C3HO6Tb in Pnma was studied in HSE06 (remark: 4f levels left out), where its calculated band-gap energy equals 5.0 eV.

C6H4N2O in P21/c was studied in r²SCAN+rVV10, where its mean atoms-in-molecules (AIM) basin volume for C equals 10.1 Å3, its mean atoms-in-molecules (AIM) basin volume for H equals 5.4 Å3, its mean atoms-in-molecules (AIM) basin volume for O equals 17.1 Å3 and its mean atoms-in-molecules (AIM) basin volume for N equals 15.2 Å3.

Within r²SCAN, intermetallic Sc3Ag2Ga3 in Cmcm is found to have a real permittivity ε′ at 633 nm of -2.1 and an imaginary dielectric function ε2(633 nm) of 14.

Within r²SCAN, the uranium vanadium carbide UVC2 in Pnma is found to have a ρλ figure of merit along the worst transport axis of 22.4 ×10⁻¹⁶ Ω m².